Simulation summary

Within LDA, Ir2Sn (space group Pnma) is found to have a density of states within about 0.4 eV of the Fermi energy of 0.544 states/eV per atom. monoclinic VMoGe3As (space group No. 8) was studied in HSE06, where its density of states within about 0.4 eV of the Fermi energy equals 0.205 states/eV per atom. tetragonal Fe7Pd9 intermetallic (space group No. 139) (under biaxial strain of +1% in the (110) plane) was studied in PBEsol (remark: not the ground state), where its density of states within about 0.4 eV of the Fermi energy equals 1.526 states/eV per atom, its spin polarization ratio near the Fermi energy equals -13.20 %, its maximum local spin moment equals 2.988 μB, its E(ε) − E(0) equals 2.766 meV atom⁻¹ and its average of the two in-plane principal stresses (tension taken as positive) equals 3.019 GPa. Sn3GeSi8 (space group Cm) (-2.25% uniaxial strain along [001], other dimensions held) was studied in LDA, where its density of states within about 0.4 eV of the Fermi energy equals 0.088 states/eV per atom, its E(ε) − E(0) equals 4.504 meV atom⁻¹ and its axial stress under uniaxial loading (tensile positive) equals -2.698 GPa.